First-principles data

ClGd₂Ni₂ [P-6m2, #187]; Boltzmann equation in r²SCAN+rVV10 (remark: without scattering by electrons or spins; metallic, and in good metals electrons carry most of the heat; the lattice part leaves out scattering by electrons, so may be too high); ratio of the best direction's lattice thermal conductivity to the worst's at 300 K by the Boltzmann equation in r2SCAN 2.70; lattice thermal conductivity in its worst direction at 300 K by the Boltzmann equation in r2SCAN 0.70 W/(m K); mean lattice thermal conductivity in r2SCAN with dispersion forces at 300 K 1.49 W/(m K)
CSSc₂ [R-3m, #166]; Boltzmann equation in r²SCAN (remark: without scattering by electrons); ratio of the best direction's lattice thermal conductivity to the worst's at 300 K by the Boltzmann equation in r2SCAN 1.22; lattice thermal conductivity in its worst direction at 300 K by the Boltzmann equation in r2SCAN 15.49 W/(m K); mean lattice thermal conductivity in r2SCAN at 300 K 17.72 W/(m K)
AlCu₂Se₃ [Cc, #9]; Boltzmann equation in r²SCAN (remark: without scattering by electrons; metallic, and in good metals electrons carry most of the heat; the lattice part leaves out scattering by electrons, so may be too high); ratio of the best direction's lattice thermal conductivity to the worst's at 300 K by the Boltzmann equation in r2SCAN 1.15; lattice thermal conductivity in its worst direction at 300 K by the Boltzmann equation in r2SCAN 7.62 W/(m K); mean lattice thermal conductivity at 300 K by the Boltzmann equation in r2SCAN 8.06 W/(m K)
BaIrO₄ [P-1, #2]; Boltzmann equation in r²SCAN (remark: without scattering by spins); ratio of the best direction's lattice thermal conductivity to the worst's at 300 K by the Boltzmann equation in r2SCAN 3.63; lattice thermal conductivity in its worst direction at 300 K by the Boltzmann equation in r2SCAN 1.12 W/(m K); mean lattice thermal conductivity in r2SCAN at 300 K 2.17 W/(m K)
ErGeH [Cmcm, #63]; Boltzmann equation in r²SCAN+rVV10 (remark: without scattering by electrons; metallic, and in good metals electrons carry most of the heat; the lattice part leaves out scattering by electrons, so may be too high); ratio of the best direction's lattice thermal conductivity to the worst's at 300 K by the Boltzmann equation in r2SCAN 2.35; lattice thermal conductivity in its worst direction at 300 K by the Boltzmann equation in r2SCAN 4.84 W/(m K); mean lattice thermal conductivity in r2SCAN with dispersion forces at 300 K 8.46 W/(m K)
ClGe₂La₃ [Immm, #71]; Boltzmann equation in r²SCAN (remark: without scattering by electrons; metallic, and in good metals electrons carry most of the heat; the lattice part leaves out scattering by electrons, so may be too high); ratio of the best direction's lattice thermal conductivity to the worst's at 300 K by the Boltzmann equation in r2SCAN 2.02; lattice thermal conductivity in its worst direction at 300 K by the Boltzmann equation in r2SCAN 3.98 W/(m K); mean lattice thermal conductivity in r2SCAN at 300 K 6.24 W/(m K)
AlGdO₃ perovskite; Boltzmann equation in r²SCAN (remark: without scattering by spins); ratio of the best direction's lattice thermal conductivity to the worst's at 300 K by the Boltzmann equation in r2SCAN 1.30; lattice thermal conductivity in its worst direction at 300 K by the Boltzmann equation in r2SCAN 8.60 W/(m K); mean lattice thermal conductivity at 300 K by the Boltzmann equation in r2SCAN 9.91 W/(m K); mean lattice thermal conductivity in r2SCAN at 300 K in grains of 20 nm 3.79 W/(m K)
Ga₂S₂Te [I4₁md, #109]; Boltzmann equation in r²SCAN; ratio of the best direction's lattice thermal conductivity to the worst's at 300 K by the Boltzmann equation in r2SCAN 1.05; lattice thermal conductivity in its worst direction at 300 K by the Boltzmann equation in r2SCAN 4.31 W/(m K); mean width of the phonons, as a share of their frequency, in r2SCAN at 300 K 1.1 %; mean lattice thermal conductivity at 300 K by the Boltzmann equation in r2SCAN 4.38 W/(m K)
CaAs2P [P-1]; Boltzmann equation in r²SCAN (remark: without scattering by electrons); ratio of the best direction's lattice thermal conductivity to the worst's at 300 K by the Boltzmann equation in r2SCAN 1.81; lattice thermal conductivity in its worst direction at 300 K by the Boltzmann equation in r2SCAN 2.42 W/(m K); mean lattice thermal conductivity in r2SCAN at 300 K 3.28 W/(m K)
InAsS4 [P2/m]; Boltzmann equation in r²SCAN+rVV10 (remark: without scattering by electrons); ratio of the best direction's lattice thermal conductivity to the worst's at 300 K by the Boltzmann equation in r2SCAN 4.20; lattice thermal conductivity in its worst direction at 300 K by the Boltzmann equation in r2SCAN 1.65 W/(m K); mean lattice thermal conductivity at 300 K by the Boltzmann equation in r2SCAN 5.05 W/(m K)
Mn₃O₆W [R-3, #148]; Boltzmann equation in r²SCAN (remark: without scattering by spins); ratio of the best direction's lattice thermal conductivity to the worst's at 300 K by the Boltzmann equation in r2SCAN 1.25; lattice thermal conductivity in its worst direction at 300 K by the Boltzmann equation in r2SCAN 1.61 W/(m K); mean lattice thermal conductivity at 300 K by the Boltzmann equation in r2SCAN 1.88 W/(m K); mean lattice thermal conductivity in r2SCAN at 300 K in grains of 20 nm 1.36 W/(m K)
Ag₂LiP₂Pr [P-3m1, #164]; Boltzmann equation in r²SCAN+rVV10 (remark: without scattering by electrons); ratio of the best direction's lattice thermal conductivity to the worst's at 300 K by the Boltzmann equation in r2SCAN 1.45; lattice thermal conductivity in its worst direction at 300 K by the Boltzmann equation in r2SCAN 1.11 W/(m K); mean lattice thermal conductivity in r2SCAN with dispersion forces at 300 K 1.45 W/(m K)